DFT results

- CsReF6 (R-3), (11-20) surface, 4.0 Å film: HISS valence band maximum below the vacuum level 8.17 eV
- laurionite-type SrHOI(010) surface, thickness t = 10.5 Å: GGA-PBEsol valence band maximum below the vacuum level 5.21 eV
- Cs3F2Cl (P-3m1), (10-10) surface, 11.4 Å film: HSE valence band maximum below the vacuum level 6.42 eV
- Cd1 Hg1 Mg1 S3(010) surface (Imm2), thickness t = 10.3 Å: r²SCAN valence band maximum below the vacuum level 6.06 eV